DFT results

Task: estimate the r²SCAN result for a Ga atom (neighbours O at 1.82, 1.87, 1.88 and 1.88 Å; nearest metal Ga at 2.87 Å; 2.18 Å from the defect) at an O vacancy holding two H (charge +1; as H2; the missing O was bonded to 2 Ga and 2 Zn; nearest metals Ga at 2.2 Å, Ga at 2.3 Å, Zn at 2.3 Å, Zn at 2.4 Å and Zn at 3.4 Å) in amorphous Ga-Zn oxide (Ga:Zn = 2:1) (remark: not checked against measurements; a learned potential made the glass; this method's Ga and In couplings were 30 to 70% too small in two measured radicals; the isotropic part lacks core polarization; this form is never the stable one in HSE06).
Answer: a_iso for ⁶⁹Ga 31.4 MHz, ⁶⁹Ga hyperfine tensor principal component with the smallest absolute value 28.5 MHz, ⁶⁹Ga hyperfine principal value (intermediate in magnitude) 28.6 MHz and ⁶⁹Ga hyperfine coupling Azz (largest-magnitude principal value) 37.0 MHz

Q: What does HSE06 on r²SCAN geometries give for a Ga atom (neighbours O at 1.81, 1.92, 1.97 and 2.05 Å; H at 1.70 Å; nearest metal Ga at 3.01 Å; 1.7 Å from the defect) at an O vacancy holding one H (charge 0; as H on metal; the missing O was bonded to 3 Ga; nearest metals Ga at 1.9 Å, Ga at 2.2 Å, Ga at 2.3 Å, Ga at 3.0 Å and Ga at 3.5 Å) in amorphous Ga2O3 (remark: not checked against measurements; a learned potential made the glass; this method's Ga and In couplings were 30 to 70% too small in two measured radicals; the isotropic part lacks core polarization; this form is never the stable one in HSE06)?
A: The a_iso for ⁶⁹Ga is 194 MHz, the ⁶⁹Ga hyperfine tensor principal component with the smallest absolute value is 186 MHz, the ⁶⁹Ga hyperfine principal value (intermediate in magnitude) is 186 MHz and the ⁶⁹Ga hyperfine coupling Azz (largest-magnitude principal value) is 210 MHz.

Task: estimate the HSE06 on r²SCAN geometries result for a Ga atom (neighbours O at 1.79, 1.79 and 1.83 Å; nearest metal Ga at 2.73 Å; 1.98 Å from the defect) at an O vacancy with one H 2.2 Å away (charge 0; as H on metal; the missing O was bonded to 2 Ga and 1 Zn; the metals nearest to the vacant site are Ga at 1.8 Å, Ga at 2.0 Å, Zn at 2.4 Å, Ga at 3.1 Å and Ga at 3.1 Å) in amorphous Ga-Zn oxide (Ga:Zn = 5:1) (remark: not checked against measurements; a learned potential made the glass; this method's Ga and In couplings were 30 to 70% too small in two measured radicals; the isotropic part lacks core polarization; this form is never the stable one in HSE06).
Answer: a_iso for ⁶⁹Ga 524 MHz, ⁶⁹Ga hyperfine tensor principal component with the smallest absolute value 463 MHz, ⁶⁹Ga hyperfine principal value (intermediate in magnitude) 466 MHz and ⁶⁹Ga hyperfine coupling Azz (largest-magnitude principal value) 643 MHz

Q: What does LAK on r²SCAN geometries give for a Ga atom (neighbours O at 1.77, 1.82 and 1.92 Å; nearest metal In at 2.65 Å; 3.15 Å from the defect) with the most spin in its sphere at an O vacancy holding one H (charge 0; as H on metal; the missing O was bonded to 1 In and 2 Zn; nearest metals Zn at 1.7 Å, Zn at 2.0 Å, In at 2.3 Å, Zn at 3.0 Å and Zn at 3.1 Å) in In-Ga-Zn oxide (amorphous, 1:1:2 metal atomic ratio) (remark: not checked against measurements; a learned potential made the glass; the isotropic part lacks core polarization; this form is never the stable one in HSE06)?
A: The a_iso for ⁶⁹Ga is 1291 MHz, the ⁶⁹Ga hyperfine tensor principal component with the smallest absolute value is 1213 MHz, the ⁶⁹Ga hyperfine principal value (intermediate in magnitude) is 1218 MHz and the ⁶⁹Ga hyperfine coupling Azz (largest-magnitude principal value) is 1441 MHz.

Task: estimate the r²SCAN result for a Ga atom (neighbours O at 1.87, 1.87 and 1.99 Å; nearest metal Ga at 2.82 Å; 1.98 Å from the defect) with the most spin in its sphere at an O vacancy holding one H (charge 0; as H on metal; the missing O was bonded to 2 In and 2 Ga; nearest metals Ga at 2.0 Å, Ga at 2.0 Å, In at 2.5 Å, In at 2.5 Å and In at 3.5 Å) in In-Ga-Zn oxide (amorphous, 2:3:1 metal atomic ratio) (remark: not checked against measurements; a learned potential made the glass; this method's Ga and In couplings were 30 to 70% too small in two measured radicals; the isotropic part lacks core polarization; this form is never the stable one in HSE06).
Answer: a_iso for ⁶⁹Ga 3165 MHz, ⁶⁹Ga hyperfine tensor principal component with the smallest absolute value 3087 MHz, ⁶⁹Ga hyperfine principal value (intermediate in magnitude) 3089 MHz and ⁶⁹Ga hyperfine coupling Azz (largest-magnitude principal value) 3318 MHz

Q: What does r²SCAN give for a Ga atom (neighbours O at 1.85, 1.85 and 1.88 Å; nearest metal Zn at 2.69 Å; 1.83 Å from the defect) with the most spin in its sphere at an O vacancy holding one H (charge 0; as H on metal; the missing O was bonded to 1 Ga and 3 Zn; nearest metals Zn at 1.6 Å, Ga at 1.8 Å, Zn at 2.2 Å, Zn at 2.7 Å and Zn at 3.5 Å) in In-Ga-Zn oxide (amorphous, 1:3:6 metal atomic ratio) (remark: not checked against measurements; a learned potential made the glass; this method's Ga and In couplings were 30 to 70% too small in two measured radicals; the isotropic part lacks core polarization; this form is never the stable one in HSE06)?
A: The a_iso for ⁶⁹Ga is 1458 MHz, the ⁶⁹Ga hyperfine tensor principal component with the smallest absolute value is 1392 MHz, the ⁶⁹Ga hyperfine principal value (intermediate in magnitude) is 1397 MHz and the ⁶⁹Ga hyperfine coupling Azz (largest-magnitude principal value) is 1585 MHz.